Computed values

* AuAg (space group No. 59): GGA-PBEsol Debye characteristic temperature from elastic data 197.5 K
* KCaScF6 (space group No. 174): HSE Debye characteristic temperature from elastic data 463.3 K
* GaAlPN (space group P-4m2): GGA-PBEsol Debye characteristic temperature from elastic data 541.4 K
* Be2Si2PBi3 (space group C2): GGA-PBEsol Debye characteristic temperature from elastic data 278.4 K
* RaSr2Se3 (space group No. 164): GGA-PBEsol Debye characteristic temperature from elastic data 223.3 K
* In2Ga3N5 (space group No. 119): GGA-PBEsol Debye characteristic temperature from elastic data 487.5 K
* hafnium germanate (space group No. 141): LDA Debye characteristic temperature from elastic data 517.6 K
* Lu4InGaN6 (space group No. 10): GGA-PBEsol Debye characteristic temperature from elastic data 427.8 K
* HfCoP (space group No. 187): GGA-PBEsol Debye characteristic temperature from elastic data 395.9 K
* Ca3GeF2 (space group No. 63): HSE Debye characteristic temperature from elastic data 357.1 K
* SrCu2P (space group I-4m2): GGA-PBEsol Debye characteristic temperature from elastic data 304.0 K
* Nb2SiP (space group P4mm): GGA-PBEsol Debye characteristic temperature from elastic data 492.6 K
* Mg2Zn3SeTe4 (space group No. 160): GGA-PBEsol Debye characteristic temperature from elastic data 215.2 K
* Sn2Se5 (space group No. 12): GGA-PBEsol Debye characteristic temperature from elastic data 154.1 K
* InAl3As2Sb2 (space group No. 8): PET-MAD-S 1.6 (machine-learned potential) Debye characteristic temperature from elastic data 279.6 K
* Al5PSb4 (space group No. 160): GGA-PBEsol Debye characteristic temperature from elastic data 305.9 K